Computed values

[r2SCAN+rVV10] 5-fold site of α-AlF3(01-12), ligand transfer F* + GeCl4 → Cl* + GeFCl3, which hands Cl to a top Al atom (originally bonded to 5 F), surface unit cell of 1.92 nm²: Cl-Al distance at the transition state (a bond that the reaction forms) = 2.31 Å, Ge-F distance at the transition state (a bond that the reaction forms) = 1.94 Å, Ge-Cl distance at the transition state (a bond that the reaction breaks) = 2.52 Å, F-Al distance at the transition state (a bond that the reaction breaks) = 1.77 Å, lower bound on the transition state's imaginary frequency = 32 cm-1